Relaxed structures from a DFT study of one N2 molecule in amorphous Ga2O3

They can include metastable forms, forms that only their symmetry keeps from distorting, and reference structures, such as a clean host or a free molecule. Many lattices were held, and may come from another functional. Learned potentials proposed many of the starting structures, and made any amorphous part.

A cell of the film with one added N2 (42 Ga, 2 N and 63 O atoms), relaxed in r2SCAN+rVV10:
107
Lattice="11.1142 0.0982 0.0598 0.1027 10.4354 0.2634 0.0527 0.2653 10.5203" pbc="T T T"
Ga 0.057 5.47 0.179
O 9.426 6.292 0.343
O 10.281 9.097 0.462
O 5.601 9.756 0.927
Ga 3.796 9.929 0.899
O 0.503 1.861 1.101
O 7.493 8.076 1.142
Ga 10.524 0.411 1.202
Ga 6.727 6.312 1.286
Ga 9.302 7.797 1.321
Ga 2.595 4.775 1.364
O 5.044 6.962 1.649
O 1.105 9.756 1.729
O 0.961 5.628 1.805
O 3.135 3.077 2.032
Ga 2.048 1.629 2.093
O 8.343 2.867 2.238
O 3.338 0.181 2.274
Ga 6.522 9.089 2.526
O 9.392 10.505 2.788
O 6.314 0.443 2.924
O 3.49 5.315 2.95
O 7.465 5.863 2.919
O 10.217 7.592 2.893
O 2.259 7.818 2.972
Ga 7.972 1.299 3.057
N 10.76 3.591 3.287
Ga 0.758 6.747 3.312
Ga 7.723 4.09 3.395
Ga 3.949 7.09 3.36
Ga 1.792 9.588 3.546
Ga 4.131 3.667 3.575
O 5.052 8.607 3.632
O 1.397 1.037 3.712
O 5.968 3.506 3.703
O 7.783 8.517 3.814
N 10.607 2.83 4.085
Ga 9.62 8.989 4.101
Ga 4.715 10.442 4.054
O 4.103 1.818 4.405
Ga 7.626 6.811 4.574
O 0.395 8.877 4.612
O 7.809 1.813 4.887
O 0.665 5.677 4.862
Ga 5.918 2.192 5.097
O 8.413 4.7 5.079
O 3.134 9.817 5.093
O 3.298 6.727 5.184
Ga 2.407 1.362 5.326
O 4.016 4.278 5.411
O 9.226 7.206 5.496
O 5.846 0.343 5.648
O 9.454 10.058 5.625
O 1.755 3.187 5.656
Ga 2.338 5.07 5.68
O 6.268 6.572 5.776
Ga 10.127 5.528 5.859
Ga 3.135 8.246 6.124
Ga 5.454 4.985 6.274
O 0.759 0.827 6.432
Ga 11.209 9.709 6.403
Ga 7.885 10.594 6.442
O 6.312 3.336 6.513
Ga 8.237 3.261 6.556
Ga 0.38 2.633 6.73
O 10.066 3.789 6.693
O 3.294 0.939 7.075
O 1.568 8.442 7.064
O 4.574 8.443 7.245
Ga 9.026 7.792 7.336
O 7.436 8.913 7.26
Ga 4.871 10.238 7.302
O 8.371 1.514 7.396
O 10.482 6.411 7.525
O 2.169 5.531 7.564
Ga 6.219 7.371 7.662
O 10.208 9.114 7.943
O 5.369 5.638 8.017
Ga 0.97 6.973 7.978
O 7.959 6.633 8.276
Ga 2.049 0.911 8.441
O 1.176 2.57 8.433
O 7.927 3.863 8.512
O 5.556 0.32 8.579
O 4.321 3.471 8.834
Ga 2.909 4.63 9.007
Ga 8.025 1.945 9.233
Ga 6.1 4.294 9.179
Ga 10.016 10.277 9.348
Ga 4.839 1.802 9.411
O 0.919 10.228 9.397
Ga 8.638 5.405 9.5
O 5.832 7.914 9.503
O 0.957 7.199 9.821
O 8.176 10.452 9.824
O 9.874 1.64 9.932
O 10.25 4.503 9.859
O 3.21 1.137 10.006
O 6.41 2.515 10.032
Ga 0.188 2.93 9.98
Ga 6.646 9.508 9.957
O 1.61 4.321 10.344
O 3.656 5.718 10.381
O 6.979 5.294 10.541
Ga 4.356 7.385 10.465
O 3.103 8.732 10.609
Ga 1.208 8.889 10.677

A cell of the film with one added N2 (42 Ga, 2 N and 63 O atoms), relaxed in r2SCAN+rVV10:
107
Lattice="11.1142 0.0982 0.0598 0.1027 10.4354 0.2634 0.0527 0.2653 10.5203" pbc="T T T"
Ga 0.067 5.465 0.21
O 9.443 6.302 0.31
O 10.291 9.086 0.471
O 5.609 9.784 0.938
Ga 3.806 10.023 0.906
O 7.494 8.072 1.111
Ga 10.487 0.41 1.198
O 0.41 1.894 1.158
Ga 6.743 6.273 1.23
N 5.11 2.439 1.251
Ga 9.294 7.79 1.31
Ga 2.569 4.793 1.429
N 5.493 3.463 1.468
O 5.106 7.012 1.643
O 1.082 9.787 1.75
O 0.914 5.588 1.867
Ga 1.895 1.652 2.213
O 3.288 0.248 2.291
O 8.38 2.864 2.321
O 2.836 3.167 2.342
Ga 6.511 9.074 2.514
O 9.37 10.476 2.787
O 6.33 0.447 2.942
O 3.609 5.348 2.921
O 7.493 5.843 2.87
O 10.21 7.585 2.879
O 2.259 7.817 2.934
Ga 8.002 1.281 3.111
Ga 0.751 6.771 3.342
Ga 7.716 4.093 3.437
Ga 3.963 7.114 3.351
Ga 1.783 9.575 3.55
O 5.031 8.642 3.626
Ga 4.07 3.709 3.705
O 1.288 0.989 3.804
O 7.77 8.496 3.794
O 5.949 3.641 3.943
Ga 4.708 10.468 4.04
Ga 9.611 8.955 4.098
O 4.114 1.821 4.434
Ga 7.636 6.787 4.543
O 0.404 8.806 4.612
O 7.802 1.838 4.917
O 0.657 5.658 4.856
O 8.399 4.746 5.091
O 3.13 9.816 5.099
Ga 5.91 2.19 5.178
O 3.251 6.718 5.157
Ga 2.404 1.343 5.341
O 3.959 4.275 5.513
O 9.245 7.216 5.463
O 1.735 3.162 5.636
O 9.473 10.068 5.595
O 5.86 0.34 5.66
Ga 2.289 5.071 5.73
O 6.255 6.576 5.721
Ga 10.128 5.514 5.834
Ga 3.114 8.224 6.113
Ga 5.478 4.981 6.222
Ga 11.22 9.687 6.387
Ga 7.9 10.578 6.435
O 0.783 0.785 6.495
Ga 8.259 3.252 6.535
O 10.092 3.736 6.548
O 6.311 3.323 6.611
Ga 0.391 2.603 6.737
O 3.324 0.945 7.083
O 1.563 8.422 7.073
O 4.564 8.406 7.218
O 7.437 8.899 7.2
O 8.455 1.492 7.349
Ga 9.02 7.786 7.296
Ga 4.869 10.19 7.283
O 10.464 6.374 7.523
O 2.143 5.537 7.603
Ga 6.217 7.369 7.646
O 10.22 9.077 7.919
O 5.388 5.643 7.97
Ga 0.935 6.975 8.009
O 7.955 6.651 8.246
Ga 2.033 0.882 8.42
O 1.168 2.552 8.441
O 8.052 3.892 8.434
O 4.329 3.517 8.835
O 5.646 10.689 8.828
Ga 6.187 4.282 9.032
Ga 2.925 4.667 9.049
Ga 4.824 1.803 9.246
Ga 8.11 1.905 9.153
Ga 10.046 10.224 9.342
Ga 8.697 5.429 9.441
O 0.928 10.191 9.405
O 5.823 7.914 9.489
O 6.471 2.479 9.749
O 8.198 10.411 9.761
O 9.898 1.611 9.918
O 10.293 4.507 9.854
O 0.975 7.196 9.855
O 3.22 1.159 9.95
Ga 0.213 2.927 9.998
Ga 6.655 9.496 9.976
O 1.644 4.293 10.388
O 7.03 5.288 10.446
O 3.623 5.765 10.43
Ga 4.357 7.423 10.492
O 3.119 8.782 10.659
Ga 1.228 8.891 10.721

A cell of the film with one added N2 (42 Ga, 2 N and 63 O atoms), relaxed in r2SCAN+rVV10:
107
Lattice="11.1142 0.0982 0.0598 0.1027 10.4354 0.2634 0.0527 0.2653 10.5203" pbc="T T T"
Ga 0.097 5.467 0.245
O 10.212 9.183 0.326
O 9.44 6.3 0.393
O 5.496 9.963 0.839
Ga 3.621 9.842 0.933
Ga 10.594 0.417 1.194
O 0.607 1.877 1.154
Ga 6.592 6.504 1.204
Ga 9.326 7.889 1.229
O 7.495 8.241 1.185
Ga 2.682 4.815 1.371
O 4.959 7.282 1.493
O 1.132 9.684 1.634
O 1.002 5.564 1.877
O 3.204 3.115 2.081
Ga 2.101 1.698 2.162
O 8.526 2.863 2.249
O 3.337 0.176 2.296
Ga 6.515 9.177 2.534
O 3.823 5.339 2.795
O 10.188 7.568 2.83
O 2.329 7.808 2.84
O 9.442 10.455 2.77
O 6.346 0.5 2.885
O 7.159 5.967 2.852
Ga 8.076 1.305 3.049
Ga 7.776 4.209 3.19
Ga 0.807 6.801 3.328
Ga 3.994 7.11 3.332
Ga 4.297 3.667 3.544
Ga 1.833 9.568 3.49
O 5.106 8.621 3.639
O 1.358 1.014 3.683
O 6.132 3.387 3.678
O 7.744 8.669 4.05
Ga 9.756 8.949 4.054
Ga 4.686 10.431 4.104
O 4.144 1.816 4.444
Ga 7.752 6.752 4.538
O 0.503 8.729 4.542
O 8.656 5.023 4.597
O 0.757 5.635 4.808
O 7.844 1.407 4.925
O 3.107 9.742 5.032
Ga 6.078 2.06 5.056
O 3.275 6.719 5.115
Ga 2.313 1.295 5.321
O 4.163 4.363 5.317
O 9.334 7.257 5.502
O 9.552 9.934 5.601
Ga 2.382 4.986 5.693
Ga 10.184 5.503 5.699
Ga 7.69 9.919 5.734
O 1.72 3.117 5.762
O 6.403 6.507 5.8
O 5.829 10.583 5.834
Ga 3.145 8.206 6.124
Ga 5.67 4.892 6.243
O 0.733 0.731 6.279
O 6.695 3.296 6.375
O 9.993 3.772 6.415
Ga 0.126 9.481 6.358
Ga 0.16 2.424 6.789
Ga 8.436 2.953 6.988
O 3.113 0.517 7.062
N 4.493 2.376 7.097
O 1.567 8.335 7.056
O 7.453 8.771 7.19
O 4.596 8.335 7.281
N 3.758 3.162 7.391
Ga 9.112 7.681 7.354
Ga 4.875 10.157 7.388
O 10.524 6.262 7.481
O 9.542 1.589 7.627
O 2.279 5.509 7.581
Ga 6.268 7.269 7.653
O 5.454 5.438 8.031
Ga 0.984 6.856 7.965
O 10.233 9.011 7.98
O 8.005 6.509 8.268
O 1.137 2.531 8.436
Ga 2.093 0.914 8.524
O 5.544 0.455 8.595
O 7.913 3.65 8.761
Ga 3.007 4.635 9.057
Ga 9.966 10.512 9.086
O 0.821 10.325 9.323
Ga 6.098 4.27 9.45
O 5.932 7.943 9.491
O 4.411 3.502 9.628
Ga 8.685 5.412 9.581
O 8.137 10.632 9.711
O 0.921 7.168 9.804
Ga 4.961 1.686 9.944
Ga 8.119 2.051 9.875
O 10.281 4.502 9.908
Ga 6.634 9.622 9.925
Ga 0.274 2.944 10.042
O 3.171 1.151 10.087
O 9.891 1.715 10.265
O 3.614 5.872 10.346
Ga 4.295 7.524 10.299
O 3.015 8.831 10.339
O 1.663 4.341 10.36
O 6.488 2.51 10.543
Ga 1.071 8.913 10.507
O 7.027 5.365 10.624

A cell of the film with one added N2 (42 Ga, 2 N and 63 O atoms), relaxed in r2SCAN+rVV10:
107
Lattice="11.1142 0.0982 0.0598 0.1027 10.4354 0.2634 0.0527 0.2653 10.5203" pbc="T T T"
Ga 0.057 5.51 0.222
O 10.156 9.214 0.321
O 9.389 6.283 0.483
Ga 3.61 9.907 0.891
O 5.432 9.758 0.985
Ga 6.488 6.524 1.14
Ga 10.557 0.439 1.212
O 0.542 1.928 1.2
Ga 9.289 7.915 1.249
O 7.454 8.202 1.204
Ga 2.676 4.791 1.343
O 4.81 7.151 1.51
O 1.062 9.705 1.68
O 8.161 2.734 1.839
O 1.006 5.601 1.821
O 3.234 3.09 2.009
Ga 2.074 1.716 2.163
O 3.26 0.16 2.307
Ga 6.42 9.114 2.558
O 6.23 0.467 2.845
O 7.025 5.958 2.8
O 10.207 7.632 2.833
O 9.402 10.471 2.776
Ga 7.939 1.233 2.937
O 3.633 5.306 2.906
O 2.283 7.858 2.936
Ga 7.691 4.203 3.003
Ga 0.795 6.794 3.262
Ga 3.941 7.096 3.341
Ga 1.795 9.63 3.548
O 6.095 3.425 3.618
Ga 4.24 3.654 3.562
O 1.378 1.101 3.748
O 5.04 8.586 3.698
O 7.705 8.664 4.018
Ga 9.74 8.958 4.094
Ga 4.64 10.445 4.093
O 8.762 5.004 4.294
O 4.147 1.853 4.424
Ga 7.701 6.693 4.462
O 0.465 8.861 4.637
O 7.793 1.429 4.754
O 0.748 5.685 4.759
Ga 6.091 2.145 5.03
O 3.102 9.807 5.128
O 3.289 6.684 5.162
Ga 2.365 1.444 5.365
O 4.104 4.23 5.43
O 9.24 7.239 5.453
Ga 10.173 5.578 5.603
O 9.475 9.95 5.629
Ga 2.355 5.006 5.678
Ga 7.611 9.898 5.664
O 1.635 3.202 5.75
O 6.393 6.467 5.752
O 5.779 10.613 5.81
Ga 3.089 8.196 6.112
O 6.753 3.419 6.319
Ga 5.585 4.906 6.259
O 0.828 0.799 6.431
O 9.959 3.938 6.447
Ga 11.19 9.702 6.485
Ga 0.129 2.538 6.8
O 3.303 1.007 7.089
O 1.565 8.45 7.127
O 7.392 8.718 7.122
Ga 8.459 3.205 7.206
N 7.461 0.836 7.251
Ga 9.097 7.746 7.347
O 4.528 8.34 7.284
Ga 4.742 10.159 7.313
O 10.535 6.423 7.388
O 2.216 5.539 7.552
O 9.641 1.778 7.673
Ga 6.256 7.285 7.661
N 6.755 1.524 7.779
O 5.466 5.554 8.007
Ga 0.979 6.926 7.962
O 10.114 9.18 8.027
O 8.028 6.558 8.308
Ga 1.996 1.013 8.407
O 1.149 2.702 8.449
O 4.287 3.406 8.753
O 7.853 3.699 8.937
Ga 2.818 4.512 8.959
O 5.309 10.57 9.005
Ga 9.838 10.681 9.191
Ga 5.914 4.326 9.383
O 0.765 10.463 9.387
Ga 4.726 1.768 9.521
Ga 8.597 5.446 9.648
O 5.898 7.876 9.564
O 7.888 0.344 9.781
O 0.877 7.219 9.799
O 10.253 4.559 9.867
O 3.054 1.208 10.08
Ga 0.198 2.964 10.061
Ga 6.565 9.589 10.072
O 9.797 1.783 10.322
O 3.717 5.681 10.272
Ga 4.195 7.459 10.289
Ga 7.931 2.256 10.413
O 6.076 2.627 10.429
O 1.616 4.353 10.382
O 2.957 8.816 10.385
Ga 1.027 8.989 10.502
O 6.916 5.334 10.636

A cell of the film (42 Ga and 63 O atoms), relaxed in r2SCAN+rVV10:
105
Lattice="11.1142 0.0982 0.0598 0.1027 10.4354 0.2634 0.0527 0.2653 10.5203" pbc="T T T"
Ga 0.087 5.501 0.242
O 10.162 9.211 0.318
O 9.42 6.284 0.466
O 5.484 9.822 0.873
Ga 3.656 9.926 0.866
Ga 10.561 0.429 1.196
O 0.577 1.899 1.183
Ga 6.542 6.521 1.174
Ga 9.314 7.904 1.248
O 7.485 8.198 1.208
Ga 2.7 4.788 1.37
O 4.873 7.194 1.506
O 1.061 9.682 1.682
O 8.17 2.732 1.892
O 1.025 5.574 1.853
O 3.236 3.091 2.056
Ga 2.082 1.712 2.183
O 3.279 0.161 2.277
Ga 6.446 9.127 2.51
O 6.256 0.464 2.836
O 7.044 5.931 2.829
O 10.209 7.605 2.841
O 9.415 10.472 2.783
O 3.727 5.303 2.891
O 2.296 7.824 2.924
Ga 7.962 1.236 2.987
Ga 7.704 4.176 3.047
Ga 0.796 6.78 3.304
Ga 3.966 7.095 3.342
Ga 1.808 9.6 3.529
Ga 4.267 3.648 3.603
O 1.378 1.067 3.746
O 6.121 3.425 3.75
O 5.065 8.598 3.66
O 7.718 8.655 4.036
Ga 9.744 8.952 4.081
Ga 4.65 10.438 4.075
O 8.759 4.975 4.345
O 4.139 1.829 4.431
Ga 7.715 6.681 4.486
O 0.478 8.815 4.617
O 7.819 1.42 4.823
O 0.731 5.656 4.798
Ga 6.077 2.081 5.107
O 3.115 9.779 5.094
O 3.298 6.672 5.157
Ga 2.355 1.436 5.362
O 4.091 4.213 5.467
O 9.254 7.201 5.486
O 9.51 9.929 5.632
Ga 2.343 4.984 5.706
Ga 10.149 5.501 5.659
Ga 7.649 9.905 5.69
O 1.599 3.181 5.754
O 6.422 6.398 5.791
O 5.826 10.61 5.797
Ga 3.119 8.189 6.108
Ga 5.586 4.84 6.324
O 0.818 0.77 6.423
O 6.598 3.202 6.543
O 9.858 3.845 6.498
Ga 11.218 9.656 6.473
Ga 0.067 2.482 6.788
O 3.295 0.975 7.066
O 1.587 8.42 7.113
Ga 8.363 2.982 7.217
O 7.433 8.775 7.168
Ga 9.116 7.719 7.35
O 4.567 8.383 7.257
Ga 4.8 10.201 7.294
O 10.538 6.347 7.43
O 9.532 1.59 7.59
O 2.234 5.546 7.565
Ga 6.276 7.3 7.649
O 5.475 5.573 8.038
Ga 0.973 6.919 7.969
O 10.178 9.1 8.026
O 8.028 6.566 8.315
Ga 1.986 0.991 8.378
O 1.078 2.644 8.427
O 5.548 0.419 8.495
O 4.309 3.449 8.759
O 7.875 3.669 8.936
Ga 2.874 4.577 8.989
Ga 9.832 10.618 9.161
Ga 5.958 4.334 9.397
O 0.775 10.431 9.38
Ga 4.783 1.8 9.457
O 5.894 7.962 9.502
Ga 8.64 5.437 9.624
O 7.927 0.371 9.663
O 0.914 7.206 9.814
O 10.28 4.551 9.894
Ga 6.59 9.668 9.926
O 3.132 1.168 9.979
Ga 0.218 2.954 10.06
O 9.811 1.784 10.315
O 3.74 5.712 10.309
Ga 4.247 7.481 10.298
Ga 7.949 2.238 10.358
O 6.102 2.639 10.436
O 1.656 4.335 10.382
O 2.992 8.823 10.383
Ga 1.057 8.978 10.508
O 6.954 5.362 10.626

A cell of the film with one added N2 (42 Ga, 2 N and 63 O atoms), relaxed in r2SCAN+rVV10:
107
Lattice="10.7767 0.0736 0.2596 0.0737 10.7479 0.222 0.2595 0.2242 10.6648" pbc="T T T"
Ga 5.155 0.137 0.192
Ga 2.927 7.829 0.253
O 7.634 2.389 0.359
Ga 7.181 7.005 0.452
O 5.486 6.402 0.823
O 1.885 2.974 0.854
O 10.177 9.224 0.854
Ga 8.309 9.879 1.324
Ga 10.002 5.477 1.353
N 1.687 10.565 1.546
O 5.202 3.575 1.614
O 6.498 10.298 1.679
Ga 8.701 2.355 1.836
O 9.961 3.723 1.857
O 2.191 7.954 1.927
O 7.851 8.05 1.866
Ga 0.36 8.36 1.919
O 4.301 0.662 1.956
O 8.98 0.537 2.131
N 1.984 0.283 2.265
Ga 5.256 5.291 2.27
Ga 0.875 3.11 2.358
O 10.422 6.776 2.561
Ga 4.347 2.334 2.727
O 5.079 8.2 3.041
Ga 5.228 10.065 3.123
O 3.788 5.684 3.246
O 0.247 1.69 3.382
O 7.846 2.963 3.369
O 0.929 4.612 3.438
O 6.715 5.743 3.373
Ga 6.853 7.622 3.378
Ga 3.285 7.526 3.481
O 2.767 2.815 3.597
O 10.728 9.371 3.697
Ga 9.843 0.29 3.784
Ga 2.59 4.603 4.246
O 5.393 2.246 4.291
Ga 7.872 4.559 4.291
Ga 10.857 6.234 4.335
O 2.746 9.132 4.295
O 1.862 6.672 4.583
O 8.256 0.469 4.776
O 9.121 5.754 4.772
O 7.666 8.365 4.83
Ga 1.479 1.599 4.859
Ga 7.218 2.021 4.966
Ga 0.95 8.952 5.032
O 5.319 10.202 4.963
O 2.91 0.61 5.467
O 0.311 10.755 5.482
Ga 4.609 1.243 5.66
O 10.477 7.622 5.749
O 0.862 3.015 5.808
O 7.678 3.599 5.866
Ga 8.706 7.237 5.931
O 4.226 7.471 5.918
O 2.995 4.823 6.027
Ga 3.668 9.392 5.963
Ga 7.138 9.953 5.957
O 6.386 0.951 6.427
Ga 2.582 6.674 6.361
O 1.896 8.621 6.668
O 5.646 5.015 6.914
Ga 9.988 0.239 7.004
Ga 5.749 6.919 6.982
O 6.329 8.724 7.071
O 4.376 2.268 7.25
O 7.654 6.401 7.156
O 8.648 9.813 7.211
Ga 4.116 4.064 7.254
Ga 10.788 3.389 7.596
Ga 7.4 4.466 7.595
O 4.142 10.002 7.736
O 9.778 1.821 7.874
O 1.65 6.409 7.937
Ga 5.839 1.564 8.215
O 9.384 4.551 8.159
Ga 0.912 8.153 8.228
O 7.286 2.702 8.503
O 10.838 9.999 8.626
O 1.261 3.654 8.677
O 4.916 7.323 8.679
O 9.899 7.654 8.757
Ga 5.673 9.064 8.773
Ga 8.76 9.163 8.936
O 3.766 4.566 8.97
Ga 3.044 10.23 9.143
Ga 9.739 5.917 9.315
O 6.261 10.735 9.337
O 1.842 0.779 9.439
Ga 2.094 5.291 9.402
Ga 8.728 1.878 9.477
O 6.501 4.918 9.559
O 7.303 8.345 9.703
O 1.987 8.753 9.658
Ga 4.907 5.867 9.805
O 5.113 2.035 10.064
Ga 1.381 2.48 10.068
O 8.8 10.713 10.138
O 0.467 5.76 10.209
Ga 10.954 10.789 10.326
O 10.414 1.846 10.539
Ga 6.281 3.383 10.54
O 4.291 9.591 10.533
O 3.241 6.266 10.663
O 8.739 5.944 10.94

A cell of the film with one added N2 (42 Ga, 2 N and 63 O atoms), relaxed in r2SCAN+rVV10:
107
Lattice="10.7767 0.0736 0.2596 0.0737 10.7479 0.222 0.2595 0.2242 10.6648" pbc="T T T"
Ga 5.113 0.226 0.259
Ga 3.106 7.774 0.334
O 8.528 5.809 0.374
Ga 7.211 7.068 0.545
O 5.486 6.436 0.808
O 10.191 9.353 0.972
O 2.236 2.793 1.254
Ga 8.27 9.98 1.278
Ga 9.078 2.414 1.456
O 5.056 3.592 1.532
O 6.514 0.094 1.555
Ga 9.999 5.566 1.558
O 3.91 0.468 1.816
O 10.296 3.734 1.845
O 7.682 8.244 1.94
O 2.416 8.344 1.928
Ga 0.555 8.494 1.858
O 0.362 6.706 2.126
O 8.941 0.663 2.183
Ga 5.059 5.301 2.207
Ga 3.904 2.284 2.33
Ga 0.958 3.064 2.612
O 7.814 2.919 2.939
O 4.908 8.224 2.98
Ga 7.022 1.178 3.119
O 3.592 5.667 3.229
O 6.468 5.738 3.312
O 9.136 5.689 3.339
O 0.45 1.471 3.419
Ga 6.638 7.647 3.391
Ga 4.318 9.985 3.377
Ga 3.176 7.513 3.483
O 5.348 1.852 3.725
O 10.751 9.302 3.718
Ga 9.849 0.204 3.81
O 2.812 2.767 3.79
O 0.899 4.501 3.813
Ga 7.827 4.518 3.872
Ga 10.806 6.201 4.15
O 2.787 9.257 4.307
Ga 2.637 4.513 4.378
O 8.044 10.786 4.55
O 1.747 6.943 4.619
Ga 1.472 1.452 5.044
Ga 0.824 8.758 5.046
O 5.22 10.085 5.016
O 7.276 7.949 5.059
N 9.321 2.803 5.226
Ga 4.797 1.296 5.438
O 3.025 0.627 5.534
O 10.181 7.258 5.572
O 0.212 10.663 5.562
O 8.05 4.882 5.694
Ga 8.458 6.704 5.796
N 8.84 2.015 5.856
O 4.154 7.602 6.034
Ga 7.083 9.971 5.961
O 1.036 2.836 6.125
O 3.03 4.966 6.076
Ga 3.583 9.505 6.114
O 6.312 0.834 6.441
Ga 2.519 6.756 6.416
O 1.747 8.603 6.677
O 5.749 5.206 6.924
O 4.49 2.444 6.998
Ga 5.681 7.088 7.022
O 8.732 9.763 7.149
Ga 4.223 4.201 7.245
O 6.436 8.81 7.313
Ga 10.156 10.854 7.468
O 7.787 6.656 7.564
Ga 7.464 4.643 7.7
Ga 10.947 3.31 7.899
O 4.04 9.998 7.906
O 1.649 6.418 8.015
Ga 5.776 1.581 8.094
O 9.951 1.729 8.167
O 7.261 2.763 8.201
O 9.493 4.525 8.262
Ga 8.268 8.384 8.295
Ga 0.911 8.168 8.397
O 0.49 10.058 8.485
O 4.893 7.39 8.745
O 9.931 7.659 8.836
O 1.441 3.574 8.97
O 3.832 4.657 8.953
Ga 5.59 9.183 8.977
Ga 8.465 1.828 9.298
Ga 2.912 10.178 9.297
Ga 9.834 5.905 9.434
O 6.29 10.884 9.415
Ga 2.137 5.336 9.494
O 6.57 4.94 9.55
Ga 4.975 5.906 9.807
O 7.274 8.459 9.839
O 2.063 8.595 9.809
O 1.955 0.665 9.999
O 5.095 2.137 10.059
O 8.885 10.891 10.211
O 0.502 5.738 10.315
Ga 1.628 2.436 10.406
Ga 10.848 10.929 10.413
Ga 6.283 3.444 10.585
O 4.423 9.548 10.552
O 8.012 2.801 10.824
O 3.315 6.194 10.802
O 10.628 1.954 10.852

A cell of the film with one added N2 (42 Ga, 2 N and 63 O atoms), relaxed in r2SCAN+rVV10:
107
Lattice="10.7767 0.0736 0.2596 0.0737 10.7479 0.222 0.2595 0.2242 10.6648" pbc="T T T"
Ga 5.099 0.183 0.217
Ga 2.993 7.821 0.251
O 7.613 2.299 0.428
Ga 7.21 7.103 0.49
O 1.971 3.089 0.868
O 5.545 6.411 0.887
O 10.175 9.247 0.9
Ga 10.146 5.523 1.254
N 7.394 4.617 1.38
Ga 8.265 9.911 1.377
O 5.124 3.597 1.633
O 10.075 3.714 1.727
O 6.447 10.378 1.72
Ga 8.778 2.351 1.864
O 2.246 8.11 1.894
Ga 0.416 8.403 1.917
O 4.107 0.628 1.961
O 7.797 8.083 1.982
O 9.007 0.541 2.15
N 8.044 5.03 2.19
Ga 5.157 5.319 2.33
Ga 0.948 3.13 2.367
O 10.538 6.778 2.525
Ga 4.3 2.313 2.706
O 5.031 8.235 3.046
Ga 5.122 10.099 3.143
O 3.632 5.738 3.164
O 0.434 1.583 3.263
O 8.044 2.973 3.501
O 0.856 4.585 3.529
Ga 3.238 7.593 3.464
Ga 6.758 7.641 3.489
O 2.779 2.859 3.63
O 6.413 5.788 3.726
O 10.788 9.404 3.686
Ga 9.905 0.309 3.793
O 5.457 2.235 4.226
Ga 2.551 4.645 4.263
Ga 10.818 6.259 4.335
O 2.765 9.202 4.302
Ga 7.771 4.609 4.444
O 1.843 6.729 4.586
O 8.295 0.453 4.77
Ga 1.519 1.602 4.846
O 9.055 5.829 4.777
O 7.626 8.386 4.912
Ga 7.296 2.017 4.99
Ga 0.972 8.984 5.023
O 5.329 10.227 4.986
O 2.961 0.657 5.487
O 0.33 10.789 5.486
Ga 4.668 1.292 5.633
O 10.477 7.663 5.723
O 0.867 2.982 5.824
O 7.66 3.599 5.969
O 3.035 4.878 6.014
Ga 8.72 7.28 5.974
O 4.261 7.545 5.967
Ga 3.678 9.459 5.987
Ga 7.181 9.991 5.994
O 6.428 0.984 6.44
Ga 2.611 6.726 6.352
O 1.928 8.656 6.645
O 5.724 5.12 6.911
Ga 5.793 7.015 7.035
Ga 10.102 0.288 7.075
O 4.443 2.346 7.208
Ga 4.208 4.142 7.204
O 6.36 8.824 7.172
O 7.723 6.493 7.282
O 8.728 9.899 7.255
Ga 10.839 3.398 7.634
Ga 7.442 4.534 7.683
O 4.086 10.074 7.804
O 9.749 1.881 7.881
O 1.65 6.439 7.91
O 9.474 4.632 8.141
Ga 5.847 1.616 8.228
Ga 0.987 8.257 8.217
O 0.419 10.161 8.374
O 7.291 2.751 8.58
O 1.363 3.588 8.691
O 4.924 7.365 8.715
O 9.967 7.859 8.667
Ga 5.586 9.155 8.845
O 3.851 4.621 8.924
Ga 8.636 9.19 8.93
Ga 9.886 6.088 9.167
Ga 2.965 10.276 9.208
Ga 2.177 5.285 9.354
O 6.289 10.814 9.37
Ga 8.73 1.88 9.5
O 6.55 4.941 9.585
O 2.03 8.715 9.689
Ga 4.966 5.903 9.827
O 7.226 8.431 9.766
O 1.937 0.699 9.969
O 5.072 2.084 10.081
O 0.57 5.789 10.113
O 8.854 10.698 10.139
Ga 1.416 2.491 10.163
Ga 10.952 10.817 10.406
O 10.416 1.888 10.531
O 4.349 9.581 10.509
Ga 6.289 3.384 10.561
O 3.302 6.254 10.691
O 8.97 6.341 10.765
